Relaxed structures from a DFT study of these cases:
- bulk polar (Pca21) ZrO2; stress-free
- bulk rock-salt TiN; stress-free
- a shorted capacitor of polar (Pca21) ZrO2 (001) between Ti-ended TiN(111) electrodes; 8 cation planes thick, rock-salt TiN strained to fit the film, abrupt single-domain model

They can include metastable forms, forms that only their symmetry keeps from distorting, and reference structures, such as a clean host or a free molecule. Many lattices were held, and may come from another functional. Learned potentials proposed many of the starting structures, and made any amorphous part.

A periodic stack of film and electrode (3 F, 30 N, 96 O, 40 Ti and 48 Zr atoms), relaxed in r2SCAN+rVV10 with its third lattice vector free:
217
Lattice="5.2694 0 0 0 15.1772 0 -1.6027 4.4164 30.2297" pbc="T T T"
Zr 2.63 2.432 -0.002
Zr 0.006 5.017 0.036
Zr 2.542 12.622 0
O 0.913 1.528 0.727
O 3.541 5.956 0.737
O 3.553 11.015 0.747
O 0.932 11.572 0.821
O 3.518 0.87 0.887
O 0.895 6.603 0.869
O 4.184 3.521 1.079
O 1.546 3.957 1.092
O 4.113 8.575 1.094
O 4.109 13.63 1.102
O 1.44 14.085 1.105
O 1.509 8.984 1.198
Zr 0.215 2.521 2.47
Zr 2.849 4.968 2.473
Zr 0.207 7.666 2.519
Zr 2.85 10.009 2.476
Zr 0.206 12.674 2.477
Zr 2.835 15.012 2.512
O 1.968 1.528 3.24
O 4.611 5.955 3.231
O 4.622 11.004 3.249
O 4.608 0.886 3.276
O 1.974 6.604 3.279
O 1.986 11.674 3.254
O 3.881 3.572 3.692
O 1.246 3.914 3.696
O 3.887 8.636 3.726
O 3.9 13.667 3.731
O 1.248 14.033 3.73
O 1.265 9.001 3.761
Zr 2.537 2.563 5.015
Zr -0.096 4.934 5.013
Zr 2.533 7.628 5.049
Zr -0.104 9.999 5.047
Zr 2.53 12.676 5.044
Zr -0.102 15.05 5.047
O 3.397 0.872 5.757
O 0.773 1.565 5.758
O 3.411 5.933 5.759
O 0.766 6.621 5.764
O 3.396 10.988 5.768
O 0.764 11.684 5.769
O 4.121 3.557 6.271
O 1.487 3.94 6.271
O 4.112 8.615 6.293
O 1.474 8.997 6.306
O 4.109 13.673 6.292
O 1.477 14.057 6.291
Zr 0.226 2.569 7.568
Zr 2.862 4.926 7.568
Zr 0.219 7.621 7.581
Zr 2.853 9.986 7.584
Zr 0.216 12.69 7.581
Zr 2.853 15.053 7.577
O 1.993 1.578 8.285
O 4.626 5.922 8.294
O 1.996 6.629 8.285
O 4.625 10.982 8.289
O 1.988 11.688 8.292
O 4.634 16.038 8.268
O 3.914 3.552 8.838
O 1.28 3.945 8.834
O 3.91 8.613 8.842
O 1.276 8.995 8.846
O 3.908 13.673 8.837
O 1.275 14.06 8.836
Zr 2.52 2.574 10.123
Zr -0.107 4.916 10.123
Zr 2.523 7.625 10.116
Zr -0.11 9.988 10.114
Zr 2.518 12.69 10.114
Zr -0.115 15.051 10.11
O 0.732 1.589 10.808
O 3.389 5.923 10.829
O 0.749 6.637 10.815
O 3.382 10.98 10.821
O 0.743 11.695 10.819
O 3.37 16.025 10.784
O 4.095 3.551 11.393
O 1.461 3.952 11.39
O 4.096 8.618 11.386
O 1.462 9.001 11.388
O 4.086 13.67 11.379
O 1.45 14.063 11.373
Zr 0.211 7.629 12.648
Zr 2.849 9.992 12.648
Zr 2.851 15.045 12.644
Zr 0.214 2.546 12.67
Zr 2.859 4.938 12.658
Zr 0.211 12.704 12.651
O 1.977 11.69 13.332
O -0.655 16.014 13.325
O 2.027 16.789 13.289
O -0.618 5.915 13.354
O 1.998 6.665 13.355
O -0.661 11.003 13.379
O 3.933 3.545 13.94
O 1.303 3.985 13.939
O 3.915 8.623 13.938
O 1.259 9.017 13.944
O 3.907 13.674 13.934
O 1.284 14.057 13.921
Zr 2.478 2.574 15.171
Zr -0.129 4.886 15.202
Zr 2.482 7.719 15.172
Zr -0.157 10.048 15.228
Zr 2.508 12.649 15.186
Zr -0.135 14.964 15.226
O 0.694 16.771 15.615
O 3.473 6.022 15.794
O 3.359 10.948 15.91
O 0.784 11.673 15.938
O 0.926 6.46 16.026
O 3.448 16.186 16.009
O 3.918 3.634 16.513
O 3.996 8.632 16.546
O 1.357 8.992 16.502
O 4.035 13.519 16.485
O 1.519 14.093 16.45
O 1.271 3.805 16.551
Zr 2.572 5.11 17.41
Zr -0.182 17.334 17.438
Zr 3.066 14.903 17.745
Zr 0.163 7.726 17.76
Zr 2.723 10.007 17.777
Zr 0.381 12.974 17.789
F 1.587 16.396 18.082
F -0.669 5.851 18.172
F -0.745 11.254 18.359
O 1.862 6.627 18.523
O 1.951 11.747 18.675
O 3.782 16.555 19.011
O 0.986 9.135 19.088
O 0.612 3.111 19.172
O 3.204 4.273 19.207
Ti -0.993 5.918 20.291
Ti 1.664 7.458 20.348
Ti -0.947 12.02 20.347
Ti 1.708 13.454 20.337
Ti -0.897 14.992 20.342
Ti 1.71 16.493 20.282
Ti 1.623 4.316 20.439
Ti -0.872 8.946 20.365
Ti 1.69 10.527 20.404
Ti -0.976 18.041 20.392
N 2.576 5.917 21.437
N -0.146 4.422 21.488
N -0.056 7.438 21.505
N 2.58 8.969 21.459
N -0.064 10.5 21.454
N 2.611 12.001 21.501
N -0.051 13.493 21.5
N 2.59 15.027 21.463
N -0.036 16.547 21.462
N 2.509 18.019 21.481
Ti 0.784 5.926 22.647
Ti 3.457 7.421 22.632
Ti 0.807 15.048 22.64
Ti 3.431 4.418 22.673
Ti 0.818 8.979 22.679
Ti 3.49 10.489 22.655
Ti 0.818 12.005 22.677
Ti 3.429 13.53 22.677
Ti 3.45 16.55 22.669
Ti 0.789 18.047 22.693
N 1.668 4.397 23.916
N -0.954 5.911 23.892
N 1.697 7.43 23.87
N -0.937 8.953 23.874
N 1.694 10.483 23.889
N -0.946 12.005 23.898
N 1.692 13.529 23.899
N -0.936 15.037 23.904
N 1.692 16.54 23.906
N -0.957 18.056 23.92
Ti 2.57 5.903 25.119
Ti -0.073 7.431 25.1
Ti 2.567 8.959 25.1
Ti -0.075 10.497 25.124
Ti 2.554 11.994 25.132
Ti -0.045 13.515 25.119
Ti -0.074 4.399 25.165
Ti 2.564 15.039 25.16
Ti -0.073 16.547 25.179
Ti 2.573 18.078 25.155
N 3.436 4.409 26.345
N 0.804 5.923 26.336
N 3.462 7.431 26.259
N 0.829 8.958 26.251
N 3.425 10.468 26.292
N 0.784 12.002 26.322
N 3.423 13.507 26.335
N 0.838 15.051 26.349
N 3.477 16.533 26.39
N 0.807 18.081 26.367
Ti -0.905 8.935 27.34
Ti 1.731 7.456 27.36
Ti 1.652 10.476 27.397
Ti -1.003 11.972 27.44
Ti -0.893 14.96 27.429
Ti 1.727 16.586 27.416
Ti 1.713 4.43 27.495
Ti -1.017 5.959 27.453
Ti 1.614 13.503 27.459
Ti -0.937 18.076 27.482
O -0.057 7.513 28.589
O 2.613 8.953 28.567
O 2.522 6.023 28.722
O -0.112 10.452 28.676
O 2.436 11.952 28.669
O -0.159 13.372 28.769
Zr 0.917 11.99 30.183
Zr 3.619 14.475 30.215
Zr 3.568 19.514 30.196

A periodic stack of film and electrode (3 F, 30 N, 96 O, 40 Ti and 48 Zr atoms), relaxed in r2SCAN+rVV10 with its third lattice vector free:
217
Lattice="5.2694 0 0 0 15.1772 0 1.1803 -0.4192 30.0992" pbc="T T T"
Zr 2.614 12.568 0.03
O 3.472 0.844 0.735
O 0.9 11.578 0.716
O 0.804 1.513 0.772
O 3.419 6.019 0.754
O 0.8 6.58 0.833
O 3.538 11.019 0.859
O 1.497 14.028 1.047
O 4.073 3.529 1.12
O 1.441 3.936 1.119
O 4.08 8.581 1.112
O 4.15 13.64 1.142
O 1.45 8.97 1.182
Zr 2.773 4.907 2.438
Zr 0.187 12.574 2.441
Zr 0.147 2.587 2.451
Zr 0.172 7.6 2.5
Zr 2.812 9.921 2.487
Zr 2.817 15.04 2.472
O 4.557 0.881 3.225
O 1.917 1.502 3.245
O 1.954 11.618 3.23
O 4.547 5.923 3.25
O 1.914 6.56 3.286
O 4.584 10.972 3.29
O 3.831 3.551 3.713
O 1.205 3.895 3.721
O 3.855 8.588 3.74
O 3.846 13.661 3.706
O 1.205 13.989 3.67
O 1.225 8.956 3.76
Zr 2.49 2.53 5.006
Zr 5.118 4.911 5.008
Zr 2.488 7.581 5.035
Zr 5.133 9.953 5.05
Zr 2.507 12.645 4.999
Zr 5.138 15.019 4.98
O 3.376 0.85 5.75
O 0.737 1.514 5.766
O 3.37 5.911 5.791
O 0.728 6.578 5.789
O 3.369 10.971 5.782
O 0.746 11.636 5.769
O 4.081 3.53 6.276
O 1.446 3.898 6.279
O 4.074 8.587 6.301
O 1.442 8.953 6.305
O 4.092 13.654 6.261
O 1.455 14.017 6.253
Zr 5.452 2.534 7.55
Zr 5.447 12.653 7.546
Zr 2.815 15.02 7.537
Zr 2.813 4.892 7.563
Zr 5.444 7.588 7.576
Zr 2.81 9.957 7.571
O 4.575 0.851 8.298
O 1.945 1.524 8.3
O 4.573 5.905 8.321
O 1.94 6.577 8.32
O 4.578 10.966 8.305
O 1.938 11.644 8.305
O 3.869 3.529 8.833
O 1.232 3.897 8.834
O 3.86 8.591 8.846
O 1.226 8.956 8.843
O 3.859 13.652 8.812
O 1.226 14.021 8.816
Zr 2.498 2.538 10.101
Zr 5.133 4.891 10.109
Zr 2.489 7.589 10.113
Zr 5.119 9.953 10.107
Zr 2.487 12.658 10.093
Zr 5.125 15.019 10.089
O 3.365 0.853 10.845
O 0.736 1.522 10.85
O 0.72 11.642 10.844
O 3.372 5.908 10.861
O 0.729 6.577 10.863
O 3.354 10.97 10.851
O 4.067 13.653 11.35
O 4.084 3.533 11.386
O 1.452 3.895 11.386
O 4.068 8.592 11.394
O 1.428 8.956 11.375
O 1.434 14.019 11.371
Zr 2.819 -0.155 12.642
Zr 5.471 2.527 12.647
Zr 2.8 9.941 12.639
Zr 5.434 12.665 12.626
Zr 2.835 4.906 12.655
Zr 5.456 7.586 12.663
O 4.589 0.828 13.375
O 1.956 6.605 13.395
O 4.524 10.993 13.431
O 1.893 11.623 13.406
O 1.934 1.512 13.45
O 4.571 5.913 13.452
O 3.914 3.492 13.937
O 1.28 3.936 13.937
O 3.893 8.575 13.945
O 1.252 8.993 13.923
O 3.89 13.619 13.893
O 1.261 14.032 13.922
Zr 5.078 -0.21 15.187
Zr 2.429 2.62 15.237
Zr 5.064 4.807 15.238
Zr 2.437 7.652 15.218
Zr 5.006 9.965 15.211
Zr 2.389 12.642 15.188
O 3.766 1.2 16.012
O 1.127 6.228 16.026
O 1.17 1.164 16.172
O 3.804 6.266 16.167
O 1.057 11.281 16.151
O 3.69 11.341 16.197
O 3.7 13.85 16.334
O 1.052 8.767 16.373
O 1.113 3.694 16.5
O 3.749 3.732 16.501
O 3.762 8.828 16.504
O 1.141 13.787 16.473
Zr 2.529 -0.01 17.53
Zr 5.123 2.16 17.518
Zr 2.499 5.269 17.53
Zr 5.16 7.412 17.536
Zr 2.304 10.047 17.555
Zr 4.974 12.611 17.552
O 3.511 1.549 18.815
O 0.88 5.832 18.823
O 1.178 11.825 18.848
O 3.802 10.665 18.886
O 0.919 3.023 19.052
O 3.551 4.357 19.057
Ti 4.524 -0.141 19.951
Ti 1.871 7.496 19.978
Ti 1.861 1.416 20.113
Ti 4.489 5.957 20.108
Ti 4.559 9.032 20.134
Ti 1.93 13.504 20.112
Ti 4.419 2.97 20.233
Ti 1.784 4.4 20.235
Ti 1.998 10.541 20.233
Ti 4.63 11.979 20.223
N 2.797 -0.123 21.214
N 5.378 1.389 21.225
N 2.741 5.981 21.238
N 5.421 7.481 21.239
N 2.812 8.976 21.242
N 5.452 13.553 21.223
N 2.702 2.915 21.327
N 5.34 4.455 21.333
N 5.478 10.477 21.284
N 2.848 12.054 21.279
Ti 1.002 -0.123 22.406
Ti 3.631 1.384 22.434
Ti 0.992 5.991 22.449
Ti 3.64 7.486 22.428
Ti 1.056 8.969 22.422
Ti 3.702 13.567 22.405
Ti 1.007 2.911 22.494
Ti 3.635 4.451 22.485
Ti 3.715 10.507 22.489
Ti 1.085 12.027 22.479
N 4.537 -0.11 23.657
N 1.876 1.397 23.677
N 4.506 2.923 23.689
N 1.867 4.456 23.691
N 4.517 5.988 23.683
N 1.896 7.483 23.683
N 4.559 8.983 23.69
N 1.928 10.495 23.692
N 4.565 12.027 23.677
N 1.924 13.557 23.66
Ti 2.79 -0.106 24.856
Ti 5.403 1.367 24.922
Ti 2.744 2.926 24.93
Ti 5.386 4.468 24.906
Ti 2.773 5.967 24.906
Ti 5.431 7.503 24.934
Ti 2.789 8.993 24.936
Ti 5.435 10.494 24.928
Ti 2.794 12.056 24.925
Ti 5.427 13.544 24.887
N 6.282 -0.085 26.14
N 3.667 1.407 26.057
N 3.65 4.451 26.111
N 6.279 5.984 26.108
N 3.645 7.494 26.134
N 6.272 9.005 26.147
N 3.691 10.513 26.097
N 1.068 12.02 26.065
N 3.656 13.545 26.075
N 6.262 2.912 26.163
Ti 4.486 2.941 27.118
Ti 4.392 -0.166 27.208
Ti 2.022 1.408 27.241
Ti 1.892 4.55 27.175
Ti 4.477 5.979 27.204
Ti 1.94 10.51 27.203
Ti 4.617 12.024 27.158
Ti 1.888 13.563 27.183
Ti 1.868 7.488 27.284
Ti 4.494 9.02 27.319
O 2.859 12.061 28.343
O 5.451 10.624 28.438
O 2.641 -0.164 28.549
O 2.842 5.911 28.474
O 5.349 13.553 28.513
F 5.501 1.152 28.589
O 2.694 9.002 28.599
F 1.838 3.085 28.815
F 4.422 3.682 28.994
Zr 3.641 2.002 30.046
Zr 3.659 7.185 29.966
Zr 6.332 9.5 30.008
Zr 6.369 14.637 30.048
Zr 6.251 4.679 30.059
